Calculated properties

Formula & Symmetry & Case & Theory & Remark & Result \\
\hline
monoclinic (P21/c) ZrO2 with Lu on 12.5% of the cation sites and Ta on 12.5% of the cation sites & - & stress-free, one quasi-random Zr24Lu4Ta4O64 cell & r2SCAN+rVV10 & - & theoretical density 6.899 g cm⁻³; effective polar vibrational mode frequency 341 cm^-1 \\
a-Al$_2$O$_3$ with an OH site density of 7.2 sites/nm² & - & reaction MoCl5 → MoCl4* + Cl* at a full inhibitor layer of 1,3-diisopropylimidazol-2-ylidene (bound by IiPr → IiPr*; 0.9 per nm²), 1.11 nm² cell, gas at 10 Pa & transition-state theory on rev-vdW-DF2//r2SCAN+rVV10 & not checked against measurements; from a constrained structure, not a true saddle; one patch of a glass that a learned potential made; the slab has a lower form; with estimated vibrations & log10 of the surface reaction rate constant relative to the adsorbed state, k in s⁻¹, T = 400 °C 4.8 \\
amorphous InGaZnO4 (cooled at 270 K/ps) & - & Zn atom (neighbours O at 1.90, 2.03 and 2.09 Å; H at 1.60 Å; nearest metal Zn at 2.60 Å; 1.6 Å from the defect) at an O vacancy holding one H (charge -1; as H on metal; the missing O was bonded to 1 In, 1 Ga and 2 Zn; nearest metals Zn at 1.8 Å, In at 2.0 Å, Ga at 2.2 Å, Zn at 2.3 Å and In at 3.4 Å) & r²SCAN & not checked against measurements; a learned potential made the glass; it may ionize in a larger cell; metals trap two of the electrons, and in HSE06 such forms are almost never as stable as charge +1; includes a lasting rearrangement of the glass; without the cell's charged background, about 0.2 eV higher per unit of positive charge; with the core hole its sign may differ & initial-state Zn 1s core-level binding energy shift relative to the Zn average in the defect-free film 0.38 eV; initial-state ΔBE(Zn 1s) vs. the same atom without the defect 0.34 eV \\
SrZrO$_3$ perovskite & - & (110) film at +2% biaxial strain, space group Pnma, pseudocubic axes a ≤ b & LDA & the same calculation in PBEsol on the r2SCAN+rVV10 structure missed its lab check & electronic contribution to the permittivity along a 4.68; high-frequency dielectric constant along b 4.68; c-axis electronic dielectric constant 4.65 \\
the reaction SiF2* → SiF* + F* on Ni/Si-terminated NiSi(010) (axes b < a < c) & - & - & harmonic transition-state theory on r2SCAN+rVV10//rev-vdW-DF2 & the same calculation in rev-vdW-DF2 missed its lab check on barriers & log₁₀ of the forward rate constant k$_f$ (s⁻¹) at 200 °C 9.6; log₁₀ of the forward rate constant k$_f$ (s⁻¹) at 300 °C 10.1; log₁₀ of the forward rate constant k$_f$ (s⁻¹) at 400 °C 10.4; log10 of the backward rate constant in site⁻¹ s⁻¹ at 300 °C and unit coverages 6.4; log10 of the probability of reaction per surface impingement from the gas at 300 °C 0.0 \\
gaseous Zn(N(CH3)2)(C2H5) & - & 10 Pa in 100 Pa of N2 & unimolecular rate theory on ωB97M-V//PBE0-D3(BJ) & this method missed its lab check on main-group rates & log₁₀ of the overall single-step unimolecular decomposition rate (s⁻¹) at 100 °C -12.0; log₁₀ of the overall single-step unimolecular decomposition rate (s⁻¹) at 200 °C -6.8; log₁₀ of the overall single-step unimolecular decomposition rate (s⁻¹) at 300 °C -3.3; log₁₀ of the overall single-step unimolecular decomposition rate (s⁻¹) at 400 °C -0.9; temperature for a total one-step unimolecular decomposition rate of 0.01 s⁻¹ 350 °C \\
180° ferroelectric domain wall lying in the (31$\bar{4}$0) plane of wurtzite SiC & - & an IDB* with a kink every 3½ cells, whose step moves those kinks & r2SCAN+rVV10 & this method missed its lab check & domain-wall expansion (wall-normal) 3 pm \\
tungsten monocarbide (WC) & P$\bar{6}$m2 & point defect Ru$_{\mathrm{C}}$, rich limits set by the pure elements or spontaneous vacancies, ignoring other compounds & PBEsol on r2SCAN geometries & not checked against measurements & defect formation energy of dissolved Ru, W-rich chemical potentials, bulk Ru reference 7.43 eV; defect formation energy of dissolved Ru, C-rich chemical potentials, bulk Ru reference 7.92 eV \\
vanadium on W's site in free-standing monolayer WSe2 (2H) under 2% biaxial compression & - & - & HSE06 & depends on the cell's size; such values missed their lab check & (0/1+) level relative to the valence band maximum -0.24 eV; donor ionization energy (0/1+) 2.39 eV; (+1/0) charge transition level relative to the vacuum level -5.65 eV \\
RuH$_2$(PF$_3$)$_4$ on CO/Ru(0001) at a precoverage of 5.7 CO/nm² & - & 1.59 nm² cell & optB88-vdW//rev-vdW-DF2 & the same calculation in rev-vdW-DF2 missed its lab check on clean surfaces; it may split as it lands & binding energy to the surface (negative if bound) -1.78 eV \\
S_ad on free-standing puckered single-layer SnS & - & - & rev-vdW-DF2 & an unsure charge correction; such values missed their lab check & (0/2+) level relative to the valence band maximum -0.32 eV; (0/2+) level's depth below the conduction band minimum 1.83 eV; (+2/0) charge transition level relative to the vacuum level -5.11 eV \\
a-In–Ga–Zn–O with cation ratio In:Ga:Zn = 5:1:3 & - & O atom (bonded to 3 In and 1 Zn; 2.67 Å from the defect) at an O vacancy holding one H (charge -1; as H on metal; the missing O was bonded to 2 In, 1 Ga and 1 Zn; nearest metals Ga at 2.0 Å, In at 2.2 Å, In at 2.2 Å, Zn at 2.3 Å and In at 3.4 Å) & r²SCAN & such values missed their lab check; a learned potential made the glass; it may ionize in a larger cell; metals trap two of the electrons, and in HSE06 such forms are almost never as stable as charge +1 & NQCC C_Q for ¹⁷O -3.43 MHz; EFG asymmetry parameter η 0.68 \\
MoO$_2$Cl$_2$(OH)²⁻ (aq) & - & trigonal bipyramidal, doublet & ωB97M-V/SMD//B3LYP-D4 with no outer waters & - & IAO charge on Mo 1.56 e; average Cl ligand charge (IAO) -0.65 e; partial charge on the hydroxide ligand from intrinsic atomic orbital analysis -0.57 e; mean IAO charge per oxido ligand -0.84 e; maximum hydrogen IAO charge 0.375 e; unpaired spin population on the Mo atom 0.86 \\
pair of neutral V and Cu atoms in vacuum & - & lowest electronic state found, the interaction energy over the bare nuclei's repulsion & scalar-relativistic r2SCAN & not checked against measurements; r2SCAN's free V atom has a configuration that isn't the lowest in CCSD(T) & Coulomb screening function at an internuclear distance of 0.8 Å 0.0160; Coulomb screening function at an internuclear distance of 0.9 Å 0.0110; Coulomb screening function at an internuclear distance of 1 Å 0.00749; Coulomb screening function at an internuclear distance of 1.1 Å 0.00502; Coulomb screening function at an internuclear distance of 1.2 Å 0.00332; Coulomb screening function at an internuclear distance of 1.3 Å 0.00218 \\
Si(111), with one F on each top Si atom & - & etch step (*Si)3Si• + BCl3(g) → (*Si)3SiCl + BCl2(g) (the dangling bond taking Cl from BCl3), 1.15 nm² cell & r2SCAN+rVV10 & - & silicon-chlorine distance in the transition-state geometry, for the bond that forms 2.16 Å; chlorine-boron distance in the transition-state geometry, for the bond that breaks 2.39 Å; lower bound on the imaginary frequency of the first-order saddle point 199 cm^-1 \\
A15 Mo$_3$Sn & Pm$\bar{3}$n & - & TASK & not checked against measurements & resistivity–mean free path product, constant-λ approximation 9.81 ×10⁻¹⁶ Ω m² \\
gallium monoarsenide (GaAs) & F$\bar{4}$3m & anti-phase boundary on the (110) plane, after sliding sideways from the ideal structure, with 10×10²⁰ free electrons per cm³ & HSE06 on r2SCAN geometries & not checked against measurements; the cell has little or no gap & fault energy per unit area 457 mJ/m² \\
Ti-alloyed polar Pca2₁ ZrO$_2$ with Ti on 3.12% of cation sites & - & stress-free, one quasi-random Zr31TiO64 cell, lowest unconstrained path found for polarization reversal in 32 formula units & HSE06 on r2SCAN+rVV10 geometries & not checked against measurements; its saddle is one of uniform reversal & energy barrier to polarisation reversal, ΔE$_b$ 33.1 meV per formula unit \\
a-SiO$_2$ terminated by OH at an areal density of 4.1 nm⁻² & - & band of the symmetric C-H stretch of CH3 bonded to N (3 modes per cell) at the reacting site before the step O-H* + O-Hf(NEtMe)3* → (O)2Hf(NEtMe)2* + HNEtMe (earlier: Hf(NEtMe)4 binds at O-H and loses NEtMe as HNEtMe), 1.5 nm² cell & r2SCAN+rVV10 & such values missed their lab check in r2SCAN+rVV10; one small patch, and a learned potential made the glass & intensity-weighted mean harmonic frequency 2951 cm^-1; Morse-corrected vibrational frequency 2817 cm^-1; harmonic wavenumber after deuteration (H → D) 2122 cm^-1 \\
gas-phase reaction AlCp → Al + Cp & - & - & a collision-limit estimate on ωB97M(2)//PBE0-D3(BJ) with Lindemann falloff & not checked against measurements & log k upper limit (base 10, k in s⁻¹) at 300 °C and 100 Pa N$_2$ -18.7 \\
gaseous FSO3H⁻ & - & doublet, in loosely held pieces, anion of: fluorosulfonic acid & ωB97X-D3(BJ) & - & Hirshfeld charge of the fluorine atom -0.33 e; Hirshfeld charge of the sulfur atom 0.34 e; Hirshfeld spin on F 0.00; Hirshfeld spin on S 0.46 \\
Si2N2O & Cmc21 & Al on Si's site next to interstitial H, charge -1, spin 1/2, about C1 symmetry, nucleus: Si with 1 O at 1.64 Å and 3 N at 1.68 to 1.74 Å, 3.1 Å from the atom with the most spin & r2SCAN on HSE06 geometries & this charge is never the stable one & Voronoi spin population of the atom 0.001 electrons \\
gas-phase reaction [Sn(OEt)2]2 → 2 Sn(OEt)2 & - & - & PBE0-D3(BJ) & not checked against measurements & ΔH$_{diss}$(298 K) 163.2 kJ/mol; reaction entropy ΔS$_r$ (298 K, 1 bar) 201 J/(mol K) \\
β-phase Ga$_2$O$_3$ (C2/m) doped on Ga sites to Hf/(Hf + Ga) = 1.67 at.% (6.3×10²⁰ Hf atoms/cm³) & - & periodic array of neutral dopants, site beside 6 O, at the undoped r2SCAN lattice, no spin-orbit coupling & LAK on r2SCAN geometries & not checked against measurements & cell volume times rms matrix element of the dopant potential between conduction states separated by 0.56 Å⁻¹ and lying 0.92 eV from the band edge 10 eV Å³ \\
initially bare Ge(100), with buckled dimers (p(2×2)), after adsorbing 0.8 HF per nm² & - & 1.28 nm² cell & r2SCAN+rVV10 & - & broken backbonds per supercell 0.0 \\
gas-phase reaction [SiF2]2 → 2 SiF2 & - & - & CCSD(T)//PBE0-D3(BJ) & not checked against measurements & ΔH$_{diss}$(298 K) 9.8 kJ/mol \\
the reaction MoO2F2(g) + 1/2 chd(g) → Mo(s) + 1/3 C6H6(g) + CO2(g) + 2 HF(g) & - & chd: 1,3-cyclohexadiene & optB88-vdW//rev-vdW-DF2 & this method missed its lab check, putting depositions too far uphill & ΔE$_{rxn}$ (electronic) 1.50 eV; free energy of reaction, ΔG$_r$, at 200 °C and a partial pressure of 1 bar for each gas 0.37 eV; free energy of reaction, ΔG$_r$, at 300 °C and a partial pressure of 1 bar for each gas 0.15 eV; free energy of reaction, ΔG$_r$, at 400 °C and a partial pressure of 1 bar for each gas -0.08 eV \\
*SiF$_2$CH$_3$ → *SiFCH$_3$ + *F over W(110) & - & - & optB88-vdW//rev-vdW-DF2 & the same calculation in rev-vdW-DF2 missed its lab check & E$_{TS}$ − E$_{IS}$, with the adsorbed reactant as initial state 0.56 eV \\
monoclinic hafnium dioxide & - & Al$_{\mathrm{Hf}}$–F$_{\mathrm{i}}$ pair, charge -1, spin 1/2, about C1 symmetry, nucleus: Hf with 7 O at 2.06 to 2.36 Å and 1 F at 2.20 Å, 2.24 Å from the atom with the most spin & HSE06 & this charge is never the stable one; the isotropic part lacks core polarization & hafnium-177 hyperfine interaction tensor eigenvalue closest to zero -10.2 MHz; intermediate-magnitude principal value of the ¹⁷⁷Hf hyperfine tensor -11.5 MHz; ¹⁷⁷Hf principal hyperfine coupling constant (largest in magnitude) -12.3 MHz \\
non-crystalline In-Zn oxide of metal composition In:Zn = 2:1 & - & O atom (bonded to 2 In and 2 Zn at 1.94 to 2.14 Å), defect-free, quenched sample 1 & r2SCAN with semicore states & such values missed their lab check; a learned potential made the glass; the sign means little, as η is near 1 & NQCC C_Q for ¹⁷O 2.32 MHz \\
trisilylamine adsorbed on hydroxylated rutile SnO2(110), with 4.7 terminal OH and 4.7 bridging OH per nm² & - & coverage 0.78 per nm², reacted: split into Si3NH7 (on O) and H2 (unbound), 2 Si-H bonds opened and 1 H-H bond formed & r2SCAN+rVV10 & not checked against measurements; electrons probably enter the slab's conduction band, so it's sensitive to the cell and method; depends on the slab's thickness; other products may be lower & ΔE$_{ads}$, reactive, from the gas phase (exothermic < 0) -1.71 eV \\
(111) facet of MgO, hydroxylated to 13.1 bridging OH per nm² & - & Cl atom (bonded to Al; accepting an H bond from O; one of 3 alike) of intact adsorbed AlCl3, coverage 1.09 per nm² & r2SCAN ΔSCF on r2SCAN+rVV10 geometries & its lab check passed, but had no case like this & Cl 2p3/2 binding energy (referenced to the vacuum level of the adsorbate-free surface, calibrated to one measured line) 200.51 eV \\